{"formula": "a 6-atom Mo cluster on α-cristobalite SiO2(101) with 2.4 OSiMe3 and 2.4 OH per nm²", "case": "lowest form found, unreacted with the surface", "xc": "HSE06+D3(BJ)//r2SCAN+rVV10", "remark": "the same calculation in r2SCAN+rVV10 missed its lab check; may include a change of the surface itself; an atom lies within the surface; rests on an intact structure that is metastable against reacting with the surface", "average energy per atom needed to remove all atoms of the cluster from the surface to vacuum as free atoms [eV]": 2.79, "E_frag (4 + 2 atoms, fragments adsorbed) [eV]": 4.04}
{"formula": "B in place of one Ti atom in the top plane of the Si/Ti-terminated C54-TiSi2(131) surface", "case": "axes a < b < c, B relaxes off the site", "xc": "RPBE on rescaled rev-vdW-DF2 geometries", "remark": "the same calculation in rev-vdW-DF2 missed its lab check on pure metals; metastable, as the impurity lies lower away from the site", "reaction energy of B-for-Ti substitution by BH3 gas, with 3/2 H2(g) and solid Ti as by-products [eV]": 1.69}
{"formula": "layered hexagonal (held flat) AlN with Ca on 12.5% of the cation sites and Hf on 12.5% of the cation sites", "case": "stress-free, one quasi-random Al36Ca6Hf6N48 cell", "xc": "r2SCAN+rVV10", "remark": "not checked against measurements", "lattice parameter a [Å]": 3.426, "lattice constant c [Å]": 4.348}
{"formula": "(2×1)-reconstructed Si0.5Ge0.5(100) surface with each dimer atom capped by a single hydrogen atom", "case": "reaction Si-H* + TiCl4 → Si-TiCl3* + HCl (ligand exchange on a hydrogen-ended surface), 1.22 nm² cell", "xc": "transition-state theory on rev-vdW-DF2//r2SCAN+rVV10", "remark": "not checked against measurements; one random arrangement of the alloy", "log₁₀ of the rate of crossing the barrier from the gas, per free site, in s⁻¹, at p = 1 Torr and T = 100 °C": -13.5, "log₁₀ of the rate of crossing the barrier from the gas, per free site, in s⁻¹, at p = 1 Torr and T = 200 °C": -10.3, "log₁₀ of the rate of crossing the barrier from the gas, per free site, in s⁻¹, at p = 1 Torr and T = 300 °C": -8.1, "log₁₀ of the rate of crossing the barrier from the gas, per free site, in s⁻¹, at p = 1 Torr and T = 400 °C": -6.5, "common logarithm of the rate constant in s⁻¹ for the adsorbed reactant to cross the barrier at 100 °C": -6.3, "common logarithm of the rate constant in s⁻¹ for the adsorbed reactant to cross the barrier at 200 °C": -2.2}
{"formula": "Si(100)-(2×1):H with one H on each dimer atom", "case": "etch step (*O)2(*SiH)SiH + F2(g) → (*O)2SiHF + *SiHF (F2 breaking the Si-Si dimer bond; O inserted in two of its back bonds), 1.18 nm² cell", "xc": "r2SCAN+rVV10", "length of the new Si-F bond in the product (shorter of two) [Å]": 1.57, "length of the new Si-F bond in the product (longer of two) [Å]": 1.61}
{"formula": "Mo monomer on Cu(111) with a quarter of the first-layer atoms replaced by Ge", "xc": "transition-state theory on RPBE with r2SCAN+rVV10's prefactor", "remark": "not checked against measurements; the added element's arrangement is assumed; only a scale, as the barrier is under 3 kT", "single-path hopping rate in the most favourable direction at 250 °C [s⁻¹]": 1.4e+11, "single-path hopping rate in the most favourable direction at 400 °C [s⁻¹]": 2.5e+11}
{"formula": "F-covered amorphous HfO2 (6.7 F atoms/nm²)", "case": "reaction Hf(CH3)2* + F* + Al(CH3)3(g) → Hf(CH3)3* + AlF(CH3)2(g) at a top Hf atom (originally bonded to 5 F and 1 O), 1.19 nm² cell", "xc": "ωB97M-V//r2SCAN+rVV10", "remark": "not checked against measurements; a state may be metastable; one patch of a glass that a learned potential made; the surface is metastable, as it has a lower form", "ligand-uptake reaction energy [eV]": 0.59}
{"formula": "unimolecular decomposition PdOCl⁻ → Cl + PdO⁻ in vacuum", "xc": "ωB97M-V//ωB97X-D3(BJ)", "remark": "not checked against measurements", "D(0 K) [eV]": 4.75}
{"formula": "4H-SiC(0001), with one OH on each top Si atom", "case": "reaction O-H* + HfCl4 → O-HfCl3* + HCl (first ligand exchange), 0.98 nm² cell", "xc": "ωB97M-V//r2SCAN+rVV10", "remark": "not checked against measurements; on the hexagonally stacked one of this polytype's two terraces", "adsorption energy before reaction (negative if bound) [eV]": -1.27, "net reaction energy including product desorption, from separated reactants to separated products [eV]": -1.21, "E(adsorbed products) − E(separated reactants), before desorption [eV]": -1.58, "E_des (product) [eV]": 0.37}
{"formula": "CCN(ads) → CN(ads) + C(ads) on Si-terminated CoSi2(111)", "xc": "rev-vdW-DF2", "remark": "this method missed its lab check", "activation barrier relative to the adsorbed reactant [eV]": 1.19}
{"formula": "TiN (100), bare", "case": "tricarbonyl(trimethylenemethane)ruthenium adsorbed, 1.16 nm² cell, gas at 10 Pa", "xc": "transition-state theory on rev-vdW-DF2//r2SCAN+rVV10", "remark": "not checked against measurements", "log₁₀ of the equilibrium fractional surface coverage of the undissociated molecule at 250 °C, reactions excluded": -5.7}
{"formula": "the gas-phase dissociative electron attachment e⁻ + (CH2SiH3)2 → SiH3CHCH2SiH3⁻ + H", "case": "parent molecule: 1,4-disilabutane", "xc": "CCSD(T)//ωB97X-D3(BJ)", "remark": "not checked against measurements", "Eth (thermochemical, 0 K) [eV]": 2.98}
{"formula": "Al1 N1", "case": "complex of Y at the Al position and an Al-site vacancy (Y_Al–V_Al), net spin 1 μB at charge -2 and 0 μB at charge -3, in a metastable form at charge -2", "xc": "r2SCAN meta-GGA", "remark": "such energies were too low in their lab check", "vertical emission energy for radiative capture of an electron by the defect in charge state -2 [eV]": 1.95, "E_abs for electron photoemission to the conduction band from q = -3 (vertical) [eV]": 3.28, "vertical emission energy for radiative hole capture at charge state -3 [eV]": 1.63, "optical ionization energy (vertical) for hole detrapping from charge -2 [eV]": 2.96}
{"formula": "Cu2O(100) with 5.6 bridging OH per nm² (a model of copper's native oxide)", "case": "reaction Ru(tmm)(CO)3 → Ru(tmm)(CO)2* + CO (Ru(tmm)(CO)3 = tricarbonyl(trimethylenemethane)ruthenium) at a full inhibitor layer of bis(dimethylamino)dimethylsilane (bound by SiMe2(NMe2)2 + H* → SiC4H12N* + C2H7N; 1.4 per nm²), less one molecule per cell,, 1.43 nm² cell, gas at 10 Pa", "xc": "transition-state theory on optB88-vdW//r2SCAN+rVV10", "remark": "not checked against measurements; an unconfirmed saddle; with estimated vibrations", "log10 of the net turnover frequency in s⁻¹ at 150 °C, neglecting competing reactions": -6.9, "log10 of the net turnover frequency in s⁻¹ at 250 °C, neglecting competing reactions": -5.7, "log10 of the net turnover frequency in s⁻¹ at 350 °C, neglecting competing reactions": -4.9}
{"formula": "rutile-structured TiO2 with W-for-Ti and N-for-O substitutions (1 and 2, respectively, per 8-f.u. supercell)", "case": "lowest arrangement found, stress-free, space group Cm, the ideal rutile cell's axes a ≤ b", "xc": "r2SCAN+rVV10", "remark": "not checked against measurements", "lattice parameter a [Å]": 4.620, "lattice constant b [Å]": 4.620, "lattice parameter c [Å]": 2.968, "Vf.u. [Å3]": 31.67, "maximum deviation of the cell angles from 90° [deg]": 0.7}
{"formula": "gaseous CCl3I", "case": "name: trichloroiodomethane", "xc": "ωB97X-D3(BJ)", "center–ligand internuclear distance R(C–Cl) [Å]": 1.759, "interatomic distance d(C-I) [Å]": 2.133, "Cl–C–Cl angle [deg]": 110, "angle between the C–Cl and C–I bonds [deg]": 109}
{"formula": "InCl3/Ru(0001), clean surface", "case": "coverage 0.99 per nm², reacted: split into InCl (on Ru) and 2 × Cl (on Ru), 2 In-Cl bonds opened", "xc": "r2SCAN+rVV10", "remark": "this method missed its lab check; counts from the monomer, though the vapour can be largely dimers", "energy of reactive adsorption from the gas phase, negative for exothermic adsorption [eV]": -4.82}
{"formula": "amorphous In-Ga-Zn-O (In:Ga:Zn = 2:1:1)", "case": "In atom (bonded to 5 O; 2.21 Å from the defect) at an O vacancy (charge +2; the missing O was bonded to 2 In and 1 Zn; nearest metals In at 2.2 Å, Zn at 2.4 Å, In at 2.4 Å, In at 3.1 Å and Zn at 3.2 Å)", "xc": "LAK on r2SCAN geometries", "remark": "such values missed their lab check, which had only other elements; a learned potential made the glass", "¹¹⁵In NMR quadrupolar coupling parameter C_Q [MHz]": -303}
{"formula": "O vacancy occupied by two H atoms in amorphous InGaZnO4 with a cooling rate of 3 K ps⁻¹", "case": "mean over sites", "xc": "DD-PBE0 + transition-state theory with r2SCAN prefactors", "remark": "a learned potential made the glass; not checked against measurements; in r2SCAN it would probably ionise first at some sites", "log₁₀(k/s⁻¹), 2 M–H → H2 via the lowest barrier, charge state 0, 100 °C": -3.3, "log₁₀(k/s⁻¹), 2 M–H → H2 via the lowest barrier, charge state 0, 250 °C": 1.5, "log₁₀(k/s⁻¹), 2 M–H → H2 via the lowest barrier, charge state 0, 400 °C": 4.1}
{"formula": "Si + Ni system (two neutral atoms in free space)", "case": "lowest electronic state found", "xc": "scalar-relativistic r2SCAN", "gap from the lowest to the next electron configuration found with the atoms 0.45 Å apart [eV]": 0.44, "gap from the lowest to the next electron configuration found with the atoms 0.5 Å apart [eV]": 0.44, "gap from the lowest to the next electron configuration found with the atoms 0.6 Å apart [eV]": 0.19, "gap from the lowest to the next electron configuration found with the atoms 0.7 Å apart [eV]": 0.37, "gap from the lowest to the next electron configuration found with the atoms 0.8 Å apart [eV]": 0.68, "gap from the lowest to the next electron configuration found with the atoms 0.9 Å apart [eV]": 0.70}
{"formula": "Σ19 (331)[1-10] symmetric tilt grain boundary in bcc W", "xc": "PBEsol + Landauer transport", "remark": "the same calculation in r2SCAN missed its lab check", "specific resistance [fΩ m²]": 1.37, "R̄ [%]": 55.3, "Landauer conductance per unit area [×10¹⁵ S/m²]": 0.4045}
{"formula": "amorphous In-Ga-Zn-O (In:Ga:Zn = 5:1:3)", "case": "Zn atom (bonded to 3 O; to 4 O without the defect; 2.26 Å from the defect) at an O vacancy holding one H (charge +1; as H on metal; the missing O was bonded to 1 Ga and 2 Zn; nearest metals Ga at 1.9 Å, Zn at 2.0 Å, Zn at 2.3 Å, In at 3.0 Å and Ga at 3.4 Å)", "xc": "LAK on r2SCAN geometries", "remark": "such values missed their lab check; a learned potential made the glass; the sign means little, as η is near 1", "QCC C_Q for Zn-67 [MHz]": -43.5}
{"formula": "amorphous Ta2O5 with 4.7 OH per nm²", "case": "reaction [C6H6N]* + MoCl5 → Cl* + [C6H6N]MoCl4* at a full inhibitor layer of aniline (bound by aniline + OH* → C6H6N* + H2O; 3.9 per nm²), 1.27 nm² cell, gas at 10 Pa", "xc": "transition-state theory on r2SCAN+rVV10", "remark": "not checked against measurements; from a constrained structure, not a true saddle; in the adsorbed product the ligand only bridges to the surface; its electronic state is in doubt; one patch of a glass that a learned potential made; the adsorbed precursor is ionized, so this holds only at about one per cell; the product can fall back, so it assumes a further step that takes 1 s; the slab has a lower form; the top may be a constrained point on the way into the layer; with estimated vibrations", "log10 of the net turnover frequency in s⁻¹ at 250 °C, neglecting competing reactions": -7.3, "log10 of the net turnover frequency in s⁻¹ at 400 °C, neglecting competing reactions": -8.6, "log10 of the net turnover frequency in s⁻¹ at 550 °C, neglecting competing reactions": -9.4}
{"formula": "hydroxylated tetragonal SrTiO3(001), SrO-ended, with 3.3 OH that bridge two Sr and 3.3 lattice OH per nm²", "case": "etch step *Sr + *OH + HBr(g) → *Sr-Br + H2O(g) (HBr turning OH into H2O, with its Br going to Sr), 1.21 nm² cell", "xc": "rev-vdW-DF2//r2SCAN+rVV10", "remark": "not checked against measurements; no saddle was found; the surface is metastable, as it has a lower form", "Ea,overall (largest rise from any state to a later one, incl. desorption) [eV]": 0.57}